First-principles data

Formula  Case  Functional  Remark  Result
gaseous B(tBu)Cl2  name: (tert-butyl)dichloroborane  ωB97M-V//ωB97X-D3(BJ)  -  C 2p AO contribution to the ionized MO (vertical ionization) 45 %; Cl 3p AO contribution to the ionized MO (vertical ionization) 29 %; H 1s AO contribution to the ionized MO (vertical ionization) 13 %; B 2p AO contribution to the ionized MO (vertical ionization) 6 %; √⟨r²⟩ of the orbital emptied upon vertical ionization 2.1 Å
the reaction Sc(CH3NCH2)(N(CH3)2)* → Sc(N(CH3)2)* + CH3NCH2* on Al/Sc-terminated Al3Sc(111)  -  harmonic transition-state theory on rev-vdW-DF2  this method missed its lab check on barriers  log10(k$_f$/s⁻¹) at 200 °C 1.9; log10(k$_f$/s⁻¹) at 300 °C 3.8; log10(k$_f$/s⁻¹) at 400 °C 5.1; log10 of the backward rate constant in site⁻¹ s⁻¹ at 300 °C and unit coverages 5.9
reaction Ti(N(CH3)2)* + H* → Ti* + HN(CH3)2* on N/Ti-terminated TiN(100)  -  RPBE//rev-vdW-DF2  this method puts whole depositions too far uphill  reaction energy with each species adsorbed separately 0.56 eV
CH$_3$CHCH$_2$ on Al-terminated θ-CuAl$_2$(001)  -  RPBE//rev-vdW-DF2  the same calculation in rev-vdW-DF2 missed its lab check  binding energy to the surface (negative if bound) -0.45 eV; E$_{form}$ using CH$_4$ gas and H$_2$ gas as references 2.59 eV